DFT results

Q: What does r2SCAN ΔSCF on r2SCAN+rVV10 geometries give for a surface Cu atom (bonded to O, and to F of the adsorbate; 0.7 Å below the adsorbate-free surface's top heavy atom) beside reacted HF (split into F (on Cu) and H (on O)) on Cu₂O(111) (clean surface) (at a coverage of 0.81/nm²) (remark: its lab check passed, but had no case like this; another termination may be more stable; the surface is metastable, as it has a lower form; includes a rearrangement of the slab; its calibration, in a metal, may not carry over; other products may be lower; less sure for a transition metal in a compound)?
A: The core-level Cu 2p3/2 binding energy (from the vacuum level of the adsorbate-free surface, calibrated to one measured line) is 937.36 eV.

Task: estimate the PBEsol on r2SCAN geometries result for a neutral Ag vacancy in Ag (Fm-3m) (remark: not checked against measurements).
Answer: formation energy 0.99 eV

Task: estimate the rev-vdW-DF2//r2SCAN+rVV10 result for the reaction N-H* + SiMe(OMe)3 → N-SiMe(OMe)2* + MeOH (first ligand exchange) on β-Si₃N₄(0001) surface with 6.0 NH₂/nm² and 6.0 NH/nm² (periodic cell with a 1.50 nm² cross section) (remark: not checked against measurements).
Answer: adsorption energy before reaction (negative if bound) -0.61 eV, reaction energy (from the separated reactants to the separated products) -0.02 eV, reaction energy (from the separated reactants to the adsorbed products, before desorption) -0.16 eV and desorption energy of the gaseous product 0.13 eV

Q: What does LAK on r2SCAN geometries give for an O atom (bonded to 1 In and 2 Ga at 1.83 to 2.29 Å) in amorphous In-Ga-Zn-O (In:Ga:Zn = 1:4:1) (pristine structure from quench run 4) (remark: such values missed their lab check; a learned potential made the glass; the sign means little, as η is near 1)?
A: The quadrupole coupling C_Q of ¹⁷O is -5.14 MHz.

Task: estimate the HSE06 ΔSCF on r2SCAN+rVV10 geometries result for a surface Mg atom (bonded to 5 O, and to F of the adsorbate; 1.1 Å below the adsorbate-free surface's top heavy atom; one of 3 alike) beside reacted CF2 (split into CHFO (with OH from the slab, with no bond to the surface) and F (on Mg)) on hydroxylated MgO(111), with 13.1 bridging OH per nm² (coverage 1.09 per nm²) (remark: its lab check passed, but had no case like this; its calibration, in a metal, may not carry over; other products may be lower).
Answer: core-level Mg 2p3/2 binding energy (from the vacuum level of the adsorbate-free surface, calibrated to one measured line) 51.95 eV

Task: estimate the ωB97X-D3(BJ) result for the transition state of the gas-phase protolysis SiH(CH3)2(NH2) + NH3 → SiH(CH3)(NH2)2 + CH4 (singlet path).
Answer: Si-C distance (breaking bond) 2.38 Å, Si-C Mayer bond order (breaking bond) 0.51, H-N distance (breaking bond) 1.17 Å, H-N Mayer bond order (breaking bond) 0.57, Si-N distance (forming bond) 1.88 Å and Si-N Mayer bond order (forming bond) 0.69

Task: estimate the r2SCAN meta-GGA result for Pca2₁ Hf₀.₅Zr₀.₅O₂ with Sc on 9.38% and V on 9.38% of the cation sites (zero pressure, one Hf₁₃Zr₁₃Sc₃V₃O₆₄ SQS) (remark: not checked against measurements; uncertain, as one strain is very soft).
Answer: Hill bulk modulus 170 GPa and Hill shear modulus 71 GPa

Task: estimate the r2SCAN+rVV10 result for the etch step (*O)2SiF2 + HF(g) + HF(g) → (*O)SiF3 + *OH + HF(g) (HF breaking the Si-O back bond, with a second HF as the proton's relay; once the site has reacted with 2 HF) on dehydroxylated α-quartz SiO₂(0001) with siloxane bridges (periodic slab with a lateral area of 1.44 nm²).
Answer: lower bound on the transition state's imaginary frequency 671 cm-1

Q: What does HSE06 on r2SCAN geometries give for an O atom (bonded to 2 Ga and 1 Zn; 2.90 Å from the defect) at an O vacancy (charge +2; the missing O was bonded to 3 Ga; nearest metals Ga at 1.9 Å, Ga at 2.6 Å, Ga at 2.8 Å, Ga at 3.0 Å and Ga at 3.0 Å) in amorphous gallium-zinc oxide (5:1 Ga:Zn) (remark: such values missed their lab check; a learned potential made the glass; includes a lasting rearrangement of the glass; the sign means little, as η is near 1)?
A: The quadrupole coupling C_Q of ¹⁷O is 5.40 MHz.

Q: What does detailed balance with unit sticking on optB88-vdW//rev-vdW-DF2 give for AlCp adsorbed on Al/Cu-terminated η2-CuAl(001) (axes b < c < a) (remark: the same calculation in rev-vdW-DF2 missed its lab check on binding energies)?
A: The log10 of the desorption rate constant in s⁻¹ (200 °C) is 2.0, the log10 of the desorption rate constant in s⁻¹ (300 °C) is 4.3 and the log10 of the desorption rate constant in s⁻¹ (400 °C) is 5.9.

Task: estimate the r2SCAN meta-GGA result for Cr in an interstitial position (Crᵢ) in zinc-blende gallium monophosphide (at the energy minimum of the migration path) (remark: not checked against measurements).
Answer: relaxation volume (charge +1, Fermi level at the valence band top) 12.4 Å³ and relaxation volume (charge +1, Fermi level at the conduction band bottom) 9.3 Å³

Q: What does r2SCAN meta-GGA give for orthorhombic Rh₂Si (Pnma) (Co₂Si-type, b < a < c, (010)[100] shear, all other stress components relaxed)?
A: The stiffness of the softest long-wavelength acoustic wave (at 12.2% shear strain) is 27.9 GPa.

Task: estimate the HSE06 hybrid DFT result for a Ba–N defect pair (BaHf–NO) in monoclinic hafnium(IV) oxide (charge +2, spin 1/2, on the O site with 3 Hf at a mean 2.08 Å, about C1 symmetry, nucleus: Hf with 7 O at 2.06 to 2.23 Å and 1 N at 2.67 Å, 2.67 Å from the atom with the most spin) (remark: the isotropic part lacks core polarization).
Answer: isotropic ¹⁷⁷Hf hyperfine coupling a 9.53 MHz and axial ¹⁷⁷Hf hyperfine coupling b (A∥ = a + 2b) 2.17 MHz

Task: estimate the RPBE//rev-vdW-DF2 result for atomic Cu adsorbed on Al-terminated θ-CuAl2(001) precovered with 19.2 H per nm² (1.46 nm² cell) (remark: the same calculation in rev-vdW-DF2 missed its lab check on clean surfaces; the surface itself rearranges).
Answer: change in adsorption energy from the clean surface (positive if weaker) -0.56 eV

Task: estimate the DD-r2SCAN result for Hf on In's site next to interstitial O in InGaZnO4 (P2/m) (with its cations ordered, on the In site with 6 O neighbours at a mean 2.19 Å, net spin 1 μB at charge 0 and 0 μB at charge -1) (remark: one charge is never the lowest (negative U); such values missed their lab check).
Answer: emission width at 0 K (hole capture at charge -1) 0.49 eV

Q: What does rev-vdW-DF2 give for the reaction CH3OH* → CH3* + OH* on Ir(111) precovered with 2.5 Me-amd per nm² (1.61 nm² cell, Me-amd: N,N'-dimethylacetamidinate) (remark: this method missed its lab check on clean surfaces' barriers; a lower path, on which other bonds change too, may exist)?
A: The activation barrier from the adsorbed reactant is 2.06 eV, the reverse activation barrier from the separately adsorbed products is 2.10 eV and the energy of the transition state relative to the gas-phase reactant is 1.36 eV.

Task: estimate the r2SCAN ΔSCF result for an O atom (neighbours In at 2.11 Å (which has 6 O), In at 2.21 Å (5 O), In at 2.29 Å (5 O), In at 2.38 Å (4 O); 2.97 Å from the defect) at an O vacancy holding one H (charge -1; as H on metal; the missing O was bonded to 4 In; nearest metals In at 1.9 Å, In at 2.2 Å, In at 2.4 Å, In at 2.4 Å and In at 3.4 Å) in amorphous In2O3 (remark: not checked against measurements; a learned potential made the glass; it may ionize in a larger cell; metals trap two of the electrons, and in HSE06 such forms are almost never as stable as charge +1; includes a lasting rearrangement of the glass; without the cell's charged background, about 0.2 eV higher per unit of positive charge).
Answer: core-level O 1s binding-energy shift (relative to its element's mean in the defect-free film) -0.25 eV

Task: estimate the r2SCAN meta-GGA result for B_Si at a Si dangling-bond site backed by three Si atoms near the Si(001)/HfO₂ interface (bottom interface Si(001)/HfO₂, no. 2, 0.7 Å on the Si side) (remark: one site in one model; not checked against measurements).
Answer: passivation reaction energy (negative if exothermic) exchanging atoms with α-rhombohedral B and Si (Fermi level at mid-gap of Si) 1.14 eV

Task: estimate the ωB97M-V//ωB97X-D3(BJ) result for the metathesis reaction Mo(CH₂CHCH₂)₄ + SiH₂Cl₂ → Mo(CH₂CHCH₂)₃Cl + SiH₂ClCH₂CHCH₂ in the gas phase.
Answer: Eckart tunneling factor at the highest transition state (100 °C) 1, Eckart tunneling factor at the highest transition state (200 °C) 1, Eckart tunneling factor at the highest transition state (300 °C) 1 and Eckart tunneling factor at the highest transition state (400 °C) 1

Task: estimate the DD-PBE0 on HSE06 geometries result for Ta on Al's site in alpha-Al2O3 (R-3c) (charge -1, spin 3/2, about C3 symmetry, nucleus: Al with 6 O at 1.79 to 2.01 Å, 3.24 Å from the atom with the most spin, mean of 3 alike) (remark: the isotropic part lacks core polarization).
Answer: isotropic ²⁷Al hyperfine coupling a 4.44 MHz and axial ²⁷Al hyperfine coupling b (A∥ = a + 2b) 0.46 MHz

Task: estimate the r2SCAN-D4/SMD//B3LYP-D4 result for the scission of the Si-N bond of Si(NHSiH₃)(OH)₂-NHSiH₃ (a Si3N4 model cluster) by H₂F₃⁻ in aqueous solution (1 M etchant, 3 more waters treated explicitly, associative channel) (remark: this method missed its lab check; the change with temperature is unreliable; ωB97M-V's Si-N barriers are far below those from measured etch rates).
Answer: log10 of the Eyring rate per bond in s⁻¹ (80 °C, 1 mol/L of etchant) 4.8

Task: estimate the HSE06 on r2SCAN+rVV10 geometries result for the antipolar Pbca phase of HfO₂ with Sr substituted on 3.12% of the cation sites and 1.56% of the O sites vacant for charge compensation (polar-phase (001) in-plane lattice, ε∥ = +2%, this phase in its lowest-energy epitaxial orientation, single quasirandom Hf₃₁SrO₆₃ supercell) (remark: not checked against measurements).
Answer: energy relative to the polar Pca21 film -21.2 meV per formula unit

Q: What does PBE0-D3(BJ)/SMD//B3LYP-D4 give for the Si-N cleavage reaction in the SiN_x wet etch by aqueous HF (model cluster SiF₃-N(SiH₃)₂) (1 M etchant, 4 more waters treated explicitly, associative channel) (remark: this method missed its lab check; in ωB97M-V/SMD it lies below a neighboring minimum, so is no barrier from that side)?
A: The Gibbs energy of the first transition state relative to the separated reactants (Si-F forms and H transfer, 25 °C) is 36.0 kJ/mol.

Q: What does r2SCAN+rVV10//rev-vdW-DF2 give for the reaction Rh(cod)(Cp)* → Rh(cyclo[CH2CH2CHCHCH2CHCHCH])(Cp)* + H* on Rh(211) precovered with 7.9 NH per nm² (1.78 nm² cell, cod: 1,5-cyclooctadiene) (remark: the same calculation in rev-vdW-DF2 missed its lab check on clean surfaces' barriers; the slab's lower magnetic state isn't used)?
A: The activation barrier from the adsorbed reactant is 1.19 eV.